At the r2SCAN level, the (20-21) surface of TiP (P63/mmc) shows a surface energy σ of 1.5 J m⁻². At the r2SCAN level, Ni6Pt24TlPb intermetallic (P4/mmm) shows a mass density of 18.76 g/cc, a decomposition energy (negative if stable) of 46 meV atom⁻¹, a crystal binding energy relative to isolated atoms of 5.35 eV/atom and a Fermi-level density of states of 0.94 per eV per atom. At the r2SCAN+rVV10 level, GdIn6GaSe20 (gadolinium indium gallium selenide) (P1) shows a heat of formation of -0.5 eV/atom. At the r2SCAN level, TiAlSn (P4/nmm) shows a shear modulus of 54 GPa and a Young's modulus of 134 GPa.